Simulation summary

- zinc-blende InP (space group F-43m), neutral P vacancy, 32-atom cell, In-rich: SevenNet-l3i5 (machine-learned potential) defect formation energy 1.7 eV
- Ba2UCuO6 (space group I4/m): DFT-PBEsol net magnetic moment μ 0.1 μ_B/atom
- LiBC2O4F2 (space group Cmcm), nitrogen-for-oxygen substitution (N_{O}) (site 1 of 2), 1 in 16: DFT (r2SCAN) net spin magnetic moment per cell 1 μB, maximum local spin moment 0.445 μB
- Pd2Au3In (space group Fddd): DFT-PBEsol average DOS within approximately ±0.4 eV of the Fermi level 0.342 states/eV per atom
- ZrSiP2 (space group P1): hybrid DFT (HSE06) average DOS within approximately ±0.4 eV of the Fermi level 0.051 states/eV per atom
- CuNb2Se6, sulfur-for-selenium substitution (S_{Se}) (site 2 of 3) in a sheet, 1 in 18: r²SCAN+rVV10 (remark: doubtful: it includes the strain energy of another functional's geometry) ΔE_sub -0.4 eV
- BaGa3, thin film exposing the (10-11) face, about 7 Å thick, with Ge for the outermost Ga: DFT-PBEsol work function Φ 3.5 eV
- Hf3Zr4CN6 (space group P1), neutral nitrogen vacancy (V_{N}) (site 1 of 6), 28-atom cell, from the pure elements: DFT (r2SCAN) (remark: doubtful) defect formation energy 3.5 eV
- beta1-Cu3Al, antimony-for-aluminum substitution (Sb_{Al}), 1 in 8: hybrid DFT (HSE06) ΔE_sub 1.1 eV
- TaNb2VN4 (space group Pmm2), lead-for-tantalum substitution (Pb_{Ta}), 1 in 4: PET-MAD-S 1.6 (machine-learned potential) ΔE_sub 7.5 eV
- CoPt3Ni2 (space group C2/m), (010) surface, 8.0 Å film: hybrid DFT (HSE06) (remark: doubtful: it includes the strain energy of another functional's geometry) surface formation energy 1.9 J/m^2
- TiMn2O6 (space group P-31m): MS2 (remark: not the ground state) computed energy band gap 1.6 eV